{"compound": "Na2CaMgAs2", "space_group": "P-4m2", "method": "DFT (r2SCAN)", "lowest q = 0 optical phonon frequency ν_opt (minus sign if imaginary) [1/cm]": 15.06, "average ε_∞": 6.434, "n_∞ (orientational average)": 2.537}